Na on free-standing graphene with an N_4 divacancy (N substituting rim carbons) (at the transition state for passing through) was studied in r2SCAN+rVV10 (remark: the spin state depends on the k-mesh), where its Na magnetic moment (Hirshfeld) equals 0.01 Bohr magnetons and its net spin magnetization equals 0.99 Bohr magnetons.

one Na atom on a free-standing 1H-MoS2 sheet with an O impurity on one S site of the upper surface (where it lands from below) was studied in r2SCAN+rVV10 (remark: the spin state depends on the k-mesh), where its Na magnetic moment (Hirshfeld) equals 0.00 Bohr magnetons and its net spin magnetization equals 1 Bohr magnetons.

one Na atom on free-standing pristine monolayer InSe (at the transition state for passing through) was studied in r2SCAN+rVV10 (remark: the spin state depends on the k-mesh), where its Na magnetic moment (Hirshfeld) equals 0.00 Bohr magnetons and its net spin magnetization equals 1 Bohr magnetons.

Within r2SCAN+rVV10, one Na atom on free-standing pristine monolayer 1T-HfS2 (where it lands) (remark: the spin state depends on the k-mesh) is found to have a Na magnetic moment (Hirshfeld) of 0.00 Bohr magnetons and a net spin magnetization of 1 Bohr magnetons.